{"formula": "one Mg atom on a free-standing trigonal-prismatic (1H) WSe2 monolayer with two adjacent Se top-bottom pairs missing", "xc": "r2SCAN+rVV10", "remark": "this method missed its lab check", "binding energy (at its deepest site, against the free atom, positive if bound) [eV]": 2.24, "energy relative to the free atom (at the transition state for passing through) [eV]": -0.42, "energy relative to bulk Mg (at its deepest site) [eV]": -0.42, "energy relative to bulk Mg (at the transition state for passing through) [eV]": 1.39, "energy relative to an adatom on the pristine sheet (at its deepest site) [eV]": -1.97, "energy relative to an adatom on the pristine sheet (at the transition state for passing through) [eV]": -0.16}
{"formula": "bare Ir(111) surface", "case": "band of the torsion of CH3 bonded to N (mixed with the skeletal bend at Ti bonded to three Ir and three N; 5 modes per cell) at the reacting site after the step Ti(NMe2)4 → Ti(NMe2)3* + NMe2*, 1.0 nm² supercell", "xc": "r2SCAN+rVV10", "remark": "such values missed their lab check in r2SCAN+rVV10; the product may have lower forms", "harmonic wavenumber (intensity-weighted mean) [cm-1]": 335, "harmonic wavenumber with D in place of H [cm-1]": 293}
{"formula": "amorphous Ga-Zn oxide (Ga:Zn = 2:1)", "case": "O atom (neighbours Ga at 1.87 Å (which has 3 O), Zn at 1.87 Å (4 O), Zn at 1.96 Å (4 O); 3.17 Å from the defect) at an O vacancy holding one H (charge 0; as H on metal; the missing O was bonded to 3 Ga; nearest metals Ga at 1.7 Å, Ga at 2.0 Å, Ga at 2.0 Å, Zn at 3.5 Å and Ga at 3.5 Å)", "xc": "LAK on r2SCAN geometries", "remark": "a learned potential made the glass; this form is never the stable one in HSE06", "net s spin on the atom (in its PAW sphere) [electrons]": 0.008, "net p spin on the atom (in its PAW sphere) [electrons]": 0.070}
{"formula": "Cl-covered Si(111)", "case": "reaction GeH2(g) + Cl* → GeH2Cl* (insertion in a surface bond) at a surface Si atom, 1.15 nm² cell", "xc": "RPBE//r2SCAN+rVV10", "remark": "not checked against measurements; the saddle covers only part of the step; the saddle may be that of another motion", "activation barrier (from the adsorbed state) [eV]": 0.65, "transition-state energy (relative to the separated reactants) [eV]": 0.71, "reverse barrier [eV]": 1.79, "overall barrier (largest rise from any state to a later one) [eV]": 0.72}
{"formula": "amorphous indium gallium zinc oxide with an atomic ratio of In:Ga:Zn = 1:1:4", "case": "O atom (bonded to 1 In and 3 Zn at 1.99 to 2.21 Å), undefected host, quenched structure no. 6", "xc": "LAK on r2SCAN geometries", "remark": "such values missed their lab check; a learned potential made the glass", "quadrupole coupling C_Q of ¹⁷O [MHz]": -2.57}
{"formula": "beta-Si3N4", "case": "Mg_Si–Si_N complex, charge 0, spin 1/2, on the N site with 3 Si at a mean 1.73 Å, about Cs symmetry, nucleus: N with 3 Si at 1.72 to 1.76 Å, 1.76 Å from the atom with the most spin, mean of 2 alike", "xc": "r2SCAN on HSE06 geometries", "quadrupole coupling eQVzz/h of ¹⁴N [MHz]": -2.07, "net spin on the atom (in its Voronoi cell) [electrons]": 0.049}
{"formula": "amorphous In-Ga-Zn oxide (In:Ga:Zn = 2:3:1)", "case": "O vacancy (charge +2)", "xc": "DFT (r2SCAN)", "remark": "not checked against measurements; a learned potential made the glass; with the core hole its sign may differ; some sites include a lasting rearrangement of the glass", "scatter (1σ) of the initial-state O 1s binding-energy shift (among 36 sites, each averaged over the O within 4 Å of the defect, relative to the same atoms without it) [eV]": 0.15}
{"formula": "GaAs", "case": "Sn_Ga–v_As complex, charge +1, spin 1/2, about Cs symmetry, nucleus: Ga with 4 As at 2.45 to 2.47 Å, 4.15 Å from the atom with the most spin", "xc": "hybrid DFT (HSE06)", "remark": "this charge is never the stable one; the isotropic part lacks core polarization", "isotropic ⁶⁹Ga hyperfine coupling a [MHz]": 136, "axial ⁶⁹Ga hyperfine coupling b (A∥ = a + 2b) [MHz]": 5.72}